H-terminated Ge(100)-(2×1), one H per dimer atom, after substituting Cl for 6.3 H per nm², removal of one surface atom as GeCl4(g), 1.28 nm² slab cell; r2SCAN+rVV10 (remark: not checked against measurements; an upper bound); removal energy of the most easily removed site found, with surface species providing any ligands: 4.59 eV
Si, bismuth-vacancy pair (Bi_Si–V_Si), charge -1, spin 1, about C3v symmetry, nucleus: Si with 3 Si at 2.34 to 2.36 Å, with the most spin, mean of 3 alike; PBEsol on HSE06 geometries; integrated spin magnetization in the atom's Voronoi volume: 0.276 electrons
hydroxylated monoclinic HfO2(-111) surface (2.3 terminal OH/nm², 2.3 bridging OH/nm²), C atom (bonded to 3 H and C; one of 2 alike) of intact adsorbed SiH3(NEt2), areal coverage of 0.76 per square nanometer; r2SCAN ΔSCF on r2SCAN+rVV10 geometries (remark: its lab check passed, but had no case like this); C 1s binding energy (referenced to the vacuum level of the adsorbate-free surface, calibrated to one measured line): 289.51 eV
an extra Co atom in amorphous WO3, charge +3, Fermi level at mid-gap, mean over cells' lowest sites; PBEsol on r2SCAN geometries (remark: not checked against measurements; a learned potential made the glass; the glass settled further in some cells); heat of solution relative to bulk Co: -1.35 eV; insertion energy relative to an isolated Co atom: -7.17 eV
ZnTe, antimony replacing zinc, net spin moment: 1 μB for charge 0, 0 μB for charge -1; DFT-HSE06; generalised configuration coordinate offset ΔQ between the 0 and -1 charge states: 12.61 amu^½ Å; maximum displacement of any atom between the q = 0 and q = -1 geometries: 1.26 Å
amorphous In-Ga oxide (In:Ga = 1:5), Ga atom (with a share of the trapped electrons; neighbours O at 1.89, 1.94 and 1.95 Å; nearest metal In at 2.62 Å; 2.57 Å from the defect) at interstitial H (charge -1; as a hydroxyl; nearest metals In at 2.5 Å, Ga at 2.6 Å, Ga at 2.6 Å, In at 3.0 Å and Ga at 3.2 Å); r2SCAN ΔSCF (remark: not checked against measurements; a learned potential made the glass; metals trap two of the electrons, and in HSE06 such forms are almost never as stable as charge +1; without the cell's charged background, about 0.2 eV higher per unit of positive charge); ΔBE(Ga 2p) relative to the Ga mean in the defect-free film: -0.38 eV
Ir (Fm-3m, no. 225), substitutional V (Ir site) at the 1/2⟨110⟩ dislocation of 60° character, b = 1/2⟨110⟩, line direction ⟨110⟩, slip plane (111), defect spacing of 8.1 Å along the line; DFT-PBEsol (remark: the same calculation in r2SCAN missed its lab check in other metals); E_b to the dislocation, positive if attractive: 0.24 eV
vapor-phase ligand metathesis of WOF4 with TiCl4 giving WOClF3 and TiCl3F; CCSD(T)//ωB97X-D3(BJ) (remark: not checked against measurements); H(products) − H(reactants) at 298 K: 8.3 kJ/mol
single Ir adatom at an A step (with a square microfacet) of Pd(111); transition-state theory on RPBE with PBEsol's prefactor (remark: the same calculation in r2SCAN+rVV10 missed its lab check on barriers; the adatom is metastable, as it's lower once it enters or rearranges the surface; functionals disagree on its spin; the slab's magnetism may be an artefact); hopping rate per path for step descent at 25 °C: 7.5 s⁻¹; hopping rate per path for step descent at 100 °C: 1500 s⁻¹; hopping rate per path for step descent at 250 °C: 620000 s⁻¹; hopping rate per path for step descent at 400 °C: 1.7e+07 s⁻¹
CH2CH adsorbed on Si-terminated HfSi(210) (axes b < c < a); rev-vdW-DF2; adsorbate net charge from Bader charge analysis: -1.35 e; ΔΦ_ads at an area of 1.07 nm² per adsorbate: -0.03 eV; highest harmonic vibrational frequency of the adsorbate: 3060 cm-1
substitutional C on a Si site at the C54 TiSi2(001)/N-terminated TiN(111) coincidence interface, a single solute atom per 1.38 nm², 7:19 in-plane cell ratio, misoriented by 4.2°, TiN strained -3.1%/-3.6%, shortest axis taken as a and longest as c; RPBE (remark: the same calculation in r2SCAN missed its lab check; an idealized interface, with no sites tried inside the TiN; the host has moments that may be an artifact; the conductor would break within itself first; the fracture surfaces are metastable); Rice-Wang change in work of separation per solute atom, solute on the TiSi2 fracture surface (negative if embrittling): -0.51 eV
GaN, indium-zinc pair (In_Ga–Zn_Ga), net spin moment: 1 μB for charge 0, 0 μB for charge -1; DFT-HSE06; (0/−) defect level above the top of the valence band: 0.39 eV; (0/−) defect level below the bottom of the conduction band: 2.83 eV
theta-Al2O3, magnesium-magnesium pair (Mg_Al–Mg_Al), charge 0, spin 1, on the Al site with 6 O at a mean 1.93 Å and the Al site with 6 O at a mean 1.93 Å, about Ci symmetry, nucleus: Mg with 6 O at 1.96 to 2.13 Å, part of the defect, 2.13 Å from the atom with the most spin, mean of 2 alike; DFT-HSE06; integrated spin magnetization in the atom's Voronoi volume: -0.004 electrons; PAW-sphere s spin population of the atom: -0.001 electrons; p-projected spin magnetization within the atom's PAW sphere: -0.001 electrons; d-projected spin magnetization within the atom's PAW sphere: -0.001 electrons
amorphous In-Ga-Zn-O (In:Ga:Zn = 1:2:1), In atom (bonded to 5 O at 2.04 to 2.19 Å), defect-free, melt-quenched sample 8; DFT-r2SCAN (remark: such values missed their lab check, which had only other elements; a learned potential made the glass); indium-115 quadrupolar coupling C_Q: 289 MHz; EFG asymmetry parameter η: 0.10
Si-Si bond-breaking attack of OH⁻(aq) on the Si(SiH3)2(OH)-SiH3 cluster model of silicon, no further explicit solvent waters, etchant at 1 M, associative pathway; ωB97M-V/C-PCM//B3LYP-D4 (remark: this method missed its lab check; the change with temperature is unreliable; with so few waters the barrier may be far off); log10 of the Eyring rate constant per bond (s⁻¹) at 80 °C and 1 M etchant: 4.4
NbSi2 (P6222), Be on Nb's site; PBEsol on r2SCAN geometries (remark: not checked against measurements); defect formation energy of dissolved Be, chemical potentials fixed by bulk Be and bulk Nb: 3.72 eV
amorphous In-Zn-O with In:Zn = 2:1, O atom (bonded to 2 In and 3 Zn; 3.08 Å from the defect) at an O vacancy with one H 4.4 Å away (charge -1; as H on metal; the missing O was bonded to 2 In and 2 Zn; the metals nearest to the vacant site are In at 1.8 Å, In at 2.0 Å, Zn at 2.2 Å, Zn at 3.2 Å and In at 3.5 Å); HSE06 on r2SCAN geometries (remark: such values missed their lab check; a learned potential made the glass; the structure isn't a minimum in HSE06; it may ionize in a larger cell; metals trap two of the electrons, and in HSE06 such forms are almost never as stable as charge +1; the sign means little, as η is near 1); ¹⁷O QCC (C_Q): -1.97 MHz
surface reaction Ta(CH3O)3(NH)(ads) + H(ads) → Ta(CH3O)2(NH)(ads) + CH3OH(ads) on N-terminated ε-TaN(10-11); r2SCAN+rVV10//rev-vdW-DF2 (remark: this method puts whole depositions too far uphill); reaction energy with each species adsorbed separately: 0.95 eV
model 3 of the hollow-site C adatom (Si3≡C•) near the polar-face SiO2/4H-SiC interface, 0.5 Å into the amorphous SiO2 from interface 1, the Si face, (0001), of 4H-SiC against SiO2, total charge 0, reaction: C-H → H in one of that atom's back bonds; HISS (remark: one path at one site in one model; the same calculation in HSE06 missed its lab check); energy barrier from the initial state to the transition state: 4.24 eV; backward barrier: 0.33 eV; reaction energy (negative = exothermic): 3.91 eV
a Ga vacancy near the interface of pseudomorphic Al0.25Ga0.75N on GaN(0001), 1.6 Å into the Al0.25Ga0.75N from interface 1, the Ga face, (0001), of GaN against Al0.25Ga0.75N, at a site bonded to 4 N; DFT-r2SCAN (remark: one site in one model; the same calculation in HSE06 missed its lab check); effective correlation energy U_eff at charge state -1: 0.36 eV; effective correlation energy U_eff at charge state -2: 0.46 eV
ferroelectric orthorhombic (Pca2_1) Hf0.5Zr0.5O2(001) sandwiched between RuAl(110) electrodes under short-circuit conditions, 8 cation planes thick, ordered alloy, CsCl-type RuAl strained to the film, abrupt single-domain model, polarization referenced to cubic fluorite, 1/2 N added per outermost cation at the top interface, P pointing toward the top interface; LDA on r2SCAN+rVV10 geometries (remark: not checked against measurements); out-of-plane E-field in the film (negative if depolarizing): -1.0 MV/cm
entrance-channel complex of the gas-phase Nb(CH3O)5 + OH → Nb(CH3O)4(HCHO) + H2O abstraction, multiplicity = 2; PBE0-D3(BJ)//ωB97X-D3(BJ) (remark: not checked against measurements); relative enthalpy at 298 K (vs. separated reactants): -85.8 kJ/mol
the aqueous cleavage of the Ti-N bond of TiF3-NH2 (a cluster model of the oxidised surface of a nitride of Ti) by OH⁻, 3 further explicit waters, etchant at 1 mol/L, hydrolysis; ωB97M-V/SMD//B3LYP-D4 (remark: this method missed its lab check; includes the metal's uptake of water; the metal may hold too few waters); electronic energy of the entrance-channel complex relative to the separated-reactant asymptote: -239.0 kJ/mol; electronic barrier to Ti–N bond scission measured from the separated reactants: -207.4 kJ/mol; relative electronic energy of the product complex (separated reactants set to zero): -230.2 kJ/mol
the aqueous cleavage of the Sn-O bond of Sn(OH)-OSnOH (a cluster model of SnO) by H3PO4, 3 further explicit waters, etchant at 1 mol/L, a path on which the metal first binds the new group; LC-ωPBE-D3(BJ)/SMD//B3LYP-D4 (remark: this method missed its lab check; includes the metal's uptake of water; the metal may hold too few waters; forms with a further bridge, which can be much lower, were left out); relative Gibbs energy of the pre-reactive complex (25 °C, separated reactants as zero): -105.3 kJ/mol; free energy of the Sn–O bond-forming transition state TS1 relative to the isolated reactants at 25 °C: -94.0 kJ/mol; G_rel of the intermediate after coordination of a new non-water ligand to the metal and before bond cleavage (25 °C, reference: separated reactants): -127.1 kJ/mol; G(product complex) − G(separated reactants) at 25 °C: -104.0 kJ/mol